| Crystal | System | Method | Remark | Lattice thermal conductivity at 300 K (with only the defect's force-constant change) [W/(m K)] |
|---|---|---|---|---|
| 3C-silicon carbide | Al atom occupying a Si lattice site, 1E20 defects/cc, defect charge -1, free-carrier scattering off | HSE06 (partly with r2SCAN force constants) + T-matrix and Boltzmann transport | the same calculation in r2SCAN missed its lab check on dopants that give free carriers; the defect's scattering is probably a little low | 454 |